Simulation summary

Crystal; Symmetry; Case; Theory; Remark; Result
O vacancy occupied by a single H atom in amorphous In-Ga-Zn-O (In:Ga:Zn = 2:1:3); -; H attached to both Zn (1.69 Å) and In (1.96 Å), 2.78 Å from the closest O, charge state q = +1; r2SCAN meta-GGA; "a learned potential made the glass; this method's wavenumbers just missed their lab check"; "top harmonic frequency among the H vibrations 1342 cm^-1; Bader charge on H -0.44 e"
gas-phase dissociative electron attachment e⁻ + n-C5H12 → nPr + C2H5⁻; -; parent molecule: pentane; PBE0-D3(BJ)//ωB97X-D3(BJ); not checked against measurements; thermodynamic threshold energy at 0 K 3.96 eV
low-density amorphous InGaZnO₄ (5.24 g/cm³); -; "O atom (bonded to 2 In and 1 Ga; 3.78 Å from the defect) at an O vacancy (charge +2; the missing O was bonded to 1 In, 1 Ga and 1 Zn; nearest metals In at 1.8 Å, Zn at 2.1 Å, Ga at 2.5 Å, Zn at 2.8 Å and Zn at 3.1 Å)"; HSE06 on r2SCAN geometries; "such values missed their lab check; a learned potential made the glass; includes a lasting rearrangement of the glass"; C_Q (e²qQ/h) of ¹⁷O 6.21 MHz
AB-type thermal ALD of CoSi (A = Co(acac)2, B = Si₂H₆) on the Co,Si-terminated CoSi(100) surface; -; doses: 10 Pa for 2 s then 100 Pa for 10 s, with 5 s purges, acac: acetylacetonate; a mean-field microkinetic model on optB88-vdW//rev-vdW-DF2 (worse than guessing on published processes); "this model missed its lab check; growth from the precursor alone may be false; the model has no sink for the precursor's carbon, so any that stays limits growth; no growth of CoSi, with solid SiO2 favoured; that may be false, as this functional puts deposition too far uphill"; "net areal density of Co atoms added per cycle at 200 °C 0.00 atoms/nm²; net areal density of Si atoms added per cycle at 200 °C 0.00 atoms/nm²; net areal density of Co atoms added per cycle at 400 °C 0.00 atoms/nm²; net areal density of Si atoms added per cycle at 400 °C 0.00 atoms/nm²"
BaCu₄As₂; R3̄m; crystal structure from r2SCAN; r2SCAN + spin-orbit coupling; -; "product of bulk resistivity and electron mean free path for current along a, with constant mean free path 29.7 ×10⁻¹⁶ Ω m²; (ρ₀λ)_c, constant mean free path 42.6 ×10⁻¹⁶ Ω m²; product of bulk resistivity and electron mean free path ρ0λ (constant λ, conductivity averaged over directions) 33.0 ×10⁻¹⁶ Ω m²"
monoclinic ZrO2; P21/c; interstitial N, charge 0, spin 1/2, about C1 symmetry, nucleus: O with 4 Zr at 2.17 to 2.29 Å, 2.77 Å from the atom with the most spin; HSE06 hybrid DFT; this charge is never the stable one; "smallest-magnitude principal value of the ¹⁷O hyperfine tensor -9.28 MHz; principal component of A(¹⁷O) with the second-largest magnitude -9.34 MHz; largest-magnitude principal value of the ¹⁷O hyperfine tensor -23.5 MHz; core-polarization contribution to the ¹⁷O isotropic hyperfine coupling constant 3.64 MHz"
second transition state in the aqueous cleavage of the Si-O bond of Si(OH)F2-OH by H3PO4; -; "3 further explicit waters, etchant at 1 mol/L, associative path; at this point: H transfer"; ωB97M-V/SMD//B3LYP-D4; -; "WBI of the Si–O bond to the leaving group 0.69; intrinsic atomic orbital partial charge on the central silicon atom 1.99 e; leaving-oxygen IAO charge -0.88 e"
gas-phase Ir⁻ loss from Ir(NO)⁻ with NO as the neutral fragment; -; -; ωB97M-V//ωB97X-D3(BJ); "not checked against measurements; unsure, as CCSD(T) disagrees; includes a large, rough spin-orbit shift"; ΔE_diss(0 K) 2.16 eV
gas-phase reaction Rh(Me-amd)(CO)2 → Rh(CO)2 + Me-amd; -; Me-amd: N,N'-dimethylacetamidinate; rev-vdW-DF2//PBE0-D3(BJ); not checked against measurements; ΔH_298K of reaction 374.1 kJ mol⁻¹
interstitial H near the a-HfO₂/a-In₂O₃ interface; -; 5.4 Å from interface 2 in a-HfO₂, bonded to 1 O for q = +1 and to 2 Hf for q = -1; TASK; "one site in one model; a metastable level in HSE06; the same calculation in HSE06 missed its lab check"; thermodynamic transition level ε(0/-1) relative to the valence band maximum of amorphous In₂O₃ 0.86 eV
gaseous SbH(tBu); -; name: (tert-butyl)hydridoantimony; ωB97M-V//ωB97X-D3(BJ); not checked against measurements; EA (adiabatic) 1.22 eV
Ti₂AlC; P6₃/mmc; H at an interstitial site (Hᵢ), another low-lying interstitial site, hydrogen adjacent to 3 aluminum and 2 titanium atoms, 1.76 Å from the nearest aluminum position in the perfect crystal; r2SCAN meta-GGA; -; "Bader charge on H -0.93 e; H Bader volume 8.1 Å^3"